According to rev-vdW-DF2, H in place of one Ti atom 0.2 Å below the TiN(100) surface (H sits at the side of the vacancy, whose formation is included) has a height of H above the clean surface's top atoms of 0.44 Å, a displacement of H from the lattice site of 1.34 Å, a distance from H to the nearest N of 1.04 Å, a Bader charge of H of 0.43 e and a largest displacement of a host atom of 0.15 Å. According to rev-vdW-DF2, the transition state for diffusion of H into the N-terminated ε-TaN(10-11) surface (H at 1.2 at./nm², between its strongest binding sites on the surface and within 2.15 Å below it) has a height of H above the clean surface's top atoms of -1.10 Å, a distance from H to the nearest Ta of 1.85 Å, a distance from H to the nearest N of 2.17 Å and a Bader charge of H of -0.55 e.